Simulation summary

With LAK on r²SCAN geometries, we obtain for a Zn atom (bonded to 4 O; to 5 O without the defect; 3.37 Å from the defect) at an O vacancy holding two H (charge 0; as two H on metals; the missing O was bonded to 1 Ga and 2 Zn; nearest metals Zn at 1.7 Å, Ga at 2.2 Å, Zn at 2.6 Å, Zn at 3.3 Å and Ga at 3.7 Å) in low-density a-InGaZnO4 (ρ = 5.53 g/cm³) (remark: such values missed their lab check; a learned potential made the glass; includes a lasting rearrangement of the glass) a quadrupole coupling C_Q of ⁶⁷Zn of -22.6 MHz.